{"formula": "ordered Ge0.25Si0.75(001)", "sg": "P2/m, no. 10", "case": "6.7 Å thick hydrogen-passivated film", "xc": "PBEsol", "remark": "doubtful", "γ (relative to bulk and molecular H2) [J/m2]": 0.220}
{"formula": "open-framework Si (Si24)", "case": "(001) surface plane, 12.7 Å thick hydrogen-passivated film", "xc": "MACE-MPA-0 (machine-learned potential)", "γ (relative to bulk and molecular H2) [J/m2]": 0.090}
{"formula": "ordered Si0.5Ge0.5(11-20)", "sg": "P-3m1, no. 164", "case": "9.9 Å thick hydrogen-passivated film", "xc": "PET-OMAD-S (machine-learned potential)", "γ (relative to bulk and molecular H2) [J/m2]": 0.214}
{"formula": "cubic diamond (C)", "case": "(111) surface plane, 4.1 Å thick hydrogen-passivated film", "xc": "r²SCAN", "γ (relative to bulk and molecular H2) [J/m2]": -0.946}
{"formula": "SnGe", "sg": "F-43m", "case": "(110) surface, 6.5 Å film, hydrogen-capped", "xc": "PBE", "γ (relative to bulk and molecular H2) [J/m2]": 0.311}
{"formula": "ordered Sn0.25Ge0.75(11-20)", "sg": "P3m1, no. 156", "case": "8.4 Å thick hydrogen-passivated film", "xc": "PBE", "γ (relative to bulk and molecular H2) [J/m2]": 0.314}
{"formula": "ordered Si0.5Sn0.5(100)", "sg": "Imm2, no. 44", "case": "8.4 Å thick hydrogen-passivated film", "xc": "PBE", "remark": "doubtful: it includes the strain energy of another functional's geometry", "γ (relative to bulk and molecular H2) [J/m2]": 0.188}
{"formula": "diamond-cubic Ge", "sg": "Fd-3m", "case": "(111) surface, 13.1 Å film, hydrogen-capped", "xc": "WC", "remark": "doubtful: it includes the strain energy of another functional's geometry", "γ (relative to bulk and molecular H2) [J/m2]": 0.337}
{"formula": "Si3GeSn2(100)", "sg": "Imm2, no. 44", "case": "8.2 Å thick hydrogen-passivated film", "xc": "PBEsol", "γ (relative to bulk and molecular H2) [J/m2]": 0.165}
{"formula": "3C-SiC(110)", "case": "6.2 Å thick hydrogen-passivated film", "xc": "r²SCAN+D3(BJ)", "remark": "doubtful: it includes the strain energy of another functional's geometry", "γ (relative to bulk and molecular H2) [J/m2]": 0.130}
{"formula": "tin silicide SnSi5", "sg": "I-4m2, no. 119", "case": "(100) surface plane, 4.0 Å thick hydrogen-passivated film", "xc": "LDA", "remark": "doubtful: it includes the strain energy of another functional's geometry", "γ (relative to bulk and molecular H2) [J/m2]": 0.066}
{"formula": "GeSi5(100)", "sg": "Imm2, no. 44", "case": "5.8 Å thick hydrogen-passivated film", "xc": "LAK", "remark": "doubtful: it includes the strain energy of another functional's geometry", "γ (relative to bulk and molecular H2) [J/m2]": 0.066}
{"formula": "ordered Si0.5Ge0.25Sn0.25(11-20)", "sg": "R3m, no. 160", "case": "8.1 Å thick hydrogen-passivated film", "xc": "PET-OMAD-S (machine-learned potential)", "γ (relative to bulk and molecular H2) [J/m2]": 0.145}
{"formula": "SnGeSi4(010)", "sg": "Cm, no. 8", "case": "8.0 Å thick hydrogen-passivated film", "xc": "WC", "remark": "doubtful: it includes the strain energy of another functional's geometry", "γ (relative to bulk and molecular H2) [J/m2]": 0.139}
{"formula": "Sn2SiGe3", "sg": "P3m1", "case": "(11-20) surface, 6.3 Å film, hydrogen-capped", "xc": "rev-vdW-DF2", "remark": "doubtful: it includes the strain energy of another functional's geometry", "γ (relative to bulk and molecular H2) [J/m2]": 0.414}